Calculated properties

With RPBE//rev-vdW-DF2, we obtain for dissociation of adsorbed CHNH into adsorbed HCN and an adsorbed H atom on Si-terminated MnP-type RhSi(011) (axes b < a < c) an activation energy from the adsorbed reactant of 1.47 eV. Calculations on the reaction Ru(acac)* → Ru(CH3C(O)CHC(CH2)O)* + H* on Ru(0001) (acac: acetylacetonate) with rev-vdW-DF2 (remark: this method missed its lab check) yield an activation energy from the adsorbed reactant of 0.23 eV. With r²SCAN+rVV10//rev-vdW-DF2, we obtain for the reaction Al(CH3)Br2* → AlBr2* + CH3* on Mo(111) (remark: the same calculation in rev-vdW-DF2 missed its lab check) an activation energy from the adsorbed reactant of 0.57 eV and a saddle-point energy with respect to the gaseous reactant of -3.64 eV. With RPBE//rev-vdW-DF2, we obtain for Al(acac)I* → Al(acac)* + I* on the Al/Sc-terminated Al3Sc(111) surface (acac: acetylacetonate) (remark: the top lies below the separated reactants or products) an activation energy from the adsorbed reactant of -0.31 eV. Calculations on CH3NH(a) → CH3(a) + NH(a), CoSi(100), Co/Si termination with rev-vdW-DF2 (remark: this method missed its lab check) yield an activation energy from the adsorbed reactant of 1.84 eV. With rev-vdW-DF2, we obtain for the reaction HF* → F* + H* on Al/Ir-terminated IrAl(110) (remark: this method missed its lab check) an activation energy from the adsorbed reactant of 0.03 eV and a saddle-point energy with respect to the gaseous reactant of -0.25 eV. With optB88-vdW//rev-vdW-DF2, we obtain for the reaction CH3CHCH2* → CH3CHCH* + H* on Al-terminated θ-CuAl2(001) (remark: the same calculation in rev-vdW-DF2 missed its lab check) an activation energy from the adsorbed reactant of 1.40 eV and a saddle-point energy with respect to the gaseous reactant of 0.25 eV. With rev-vdW-DF2, we obtain for the reaction BC* → B* + C* on Ir(111) (remark: this method missed its lab check) an activation energy from the adsorbed reactant of 0.94 eV. With optB88-vdW//rev-vdW-DF2, we obtain for the reaction Mo(NH2)Cl5* → Mo(NH)Cl5* + H* on Mo/N-terminated β-Mo2N(001) (remark: the same calculation in rev-vdW-DF2 missed its lab check) an activation energy from the adsorbed reactant of 1.38 eV. With r²SCAN+rVV10//rev-vdW-DF2, we obtain for the reaction C2H6* → 2 CH3* on Si-terminated tetragonal WSi2(112) (remark: the same calculation in rev-vdW-DF2 missed its lab check) an activation energy from the adsorbed reactant of 2.01 eV and a saddle-point energy with respect to the gaseous reactant of 1.77 eV. With RPBE//rev-vdW-DF2, we obtain for the dissociation of adsorbed WO(C2H5)Cl3 into adsorbed WO(C2H4)Cl3 and H on W(110) an activation energy from the adsorbed reactant of 0.93 eV. Calculations on cyclo[CH2CH2CH2CH2CH2CH]* → cyclo[CH2CH2CH2CH2CHCH]* + H* on Si-terminated tetragonal MoSi2(112) with r²SCAN+rVV10//rev-vdW-DF2 (remark: the same calculation in rev-vdW-DF2 missed its lab check) yield an activation energy from the adsorbed reactant of 1.88 eV. With r²SCAN+rVV10//rev-vdW-DF2, we obtain for the reaction TiF2* → TiF* + F* on Si/Ti-terminated Ti5Si3(0001) (remark: the same calculation in rev-vdW-DF2 missed its lab check; run without spin, with rev-vdW-DF2's change with spin added; the program warned about an electronic state) an activation energy from the adsorbed reactant of 0.78 eV. With RPBE//rev-vdW-DF2, we obtain for AlH(CH3)2I* dissociation to AlH(CH3)I* + CH3* on Al3Ti(110)-Al (remark: a bond is so stretched that an adsorbate may be little more than its pieces; only an estimate, as no saddle converged) an activation energy from the adsorbed reactant of 0.20 eV. Calculations on the dissociation of adsorbed CH2CHCHCH2O into adsorbed CH2CHCHCHO and H on Rh(111) with r²SCAN+rVV10//rev-vdW-DF2 (remark: the same calculation in rev-vdW-DF2 missed its lab check; the slab's lower magnetic state isn't used) yield an activation energy from the adsorbed reactant of 0.23 eV. With r²SCAN+rVV10//rev-vdW-DF2, we obtain for SiH3Cl_ads → SiH3_ads + Cl_ads on silicon-terminated TiSi2(111) with the C54 structure (remark: the same calculation in rev-vdW-DF2 missed its lab check; a pose with a barely broken bond is lower) an activation energy from the adsorbed reactant of 0.22 eV. With optB88-vdW//rev-vdW-DF2, we obtain for the SiI2CH3* → CH3* + SiI2* step on the Si-terminated PtSi(011) surface, indexed with b < a < c (remark: the same calculation in rev-vdW-DF2 missed its lab check) an activation energy from the adsorbed reactant of 1.40 eV. Calculations on the reaction SiHCl3(a) → SiHCl2(a) + Cl(a) on δ-Ni2Si(100), Ni termination, b < a < c axis convention with rev-vdW-DF2 (remark: this method missed its lab check; it probably has a faster way to split) yield an activation energy from the adsorbed reactant of 0.26 eV and a saddle-point energy with respect to the gaseous reactant of -1.31 eV. With r²SCAN+rVV10//rev-vdW-DF2, we obtain for the surface reaction CH3C(O)NCH_ads → CH3C(O)N_ads + CH_ads over Ni(111) (remark: the same calculation in rev-vdW-DF2 missed its lab check) an activation energy from the adsorbed reactant of 1.03 eV. Calculations on the reaction CH3CH* → CH3* + CH* on N-terminated ε-TaN(10-11) with optB88-vdW//rev-vdW-DF2 (remark: the same calculation in rev-vdW-DF2 missed its lab check) yield an activation energy from the adsorbed reactant of 0.58 eV. Calculations on the elementary step CH2C* + * → CH2* + C* on Cu(111) with rev-vdW-DF2 (remark: this method missed its lab check) yield an activation energy from the adsorbed reactant of 2.58 eV. Calculations on the reaction AlH(Cp)* → Al(Cp)* + H* on Al-terminated γ-TiAl(110) with r²SCAN+rVV10//rev-vdW-DF2 (remark: the same calculation in rev-vdW-DF2 missed its lab check; the slab's lower magnetic state isn't used) yield an activation energy from the adsorbed reactant of 0.56 eV. With optB88-vdW//rev-vdW-DF2, we obtain for the surface reaction CCHCC_ads → CHC_ads + C2_ads over Co(0001) (remark: the same calculation in rev-vdW-DF2 missed its lab check) an activation energy from the adsorbed reactant of 1.20 eV. With optB88-vdW//rev-vdW-DF2, we obtain for the reaction SiH2N(C(CH3)(NCH3))(CH3)* → Me-amd* + SiH2* on Ni/Si-terminated NiSi(111) (Me-amd: N,N'-dimethylacetamidinate) (remark: the same calculation in rev-vdW-DF2 missed its lab check) an activation energy from the adsorbed reactant of 0.93 eV. With rev-vdW-DF2, we obtain for dissociation of adsorbed SiHN(CH3)2 into SiN(CH3)2* and H* on Si-terminated CoSi2(111) (remark: this method missed its lab check) an activation energy from the adsorbed reactant of 0.68 eV. With optB88-vdW//rev-vdW-DF2, we obtain for the elementary step SiFI2* → SiI2* + F* on the Ru/Si-terminated (110) surface of RuSi in the CsCl structure type (remark: the same calculation in rev-vdW-DF2 missed its lab check) an activation energy from the adsorbed reactant of 1.23 eV. Calculations on Al–F bond cleavage (Al(N(CH3)2)3F* → Al(N(CH3)2)3* + F*) on the Al/Rh termination of RhAl(110) with rev-vdW-DF2 (remark: this method missed its lab check) yield an activation energy from the adsorbed reactant of 0.94 eV.